Computed values

compound & space group & system & method & photon energy at which the absorption coefficient reaches 10 μm⁻¹ [eV] & spectral reflectance at 589 nm [%] & index of refraction at 589 nm & extinction coefficient κ (λ = 589 nm) & index of refraction at 193 nm & extinction coefficient κ (λ = 193 nm) \\
\hline
monoclinic TiCdSi$_2$O$_7$ & C2 & with the lattice vectors of CdZrSi$_2$O$_7$ & DFT (PBEsol) & 2.969 & 14.47 & 2.228 & 0.000 & 1.748 & 0.700 \\